Simulation summary

crystal	symmetry	system	method	enthalpy relative to the fcc phase [meV per atom]
Xe	Im-3m	at 4 GPa	PET-OMat-S+D3(BJ) (machine-learned potential)	-0.42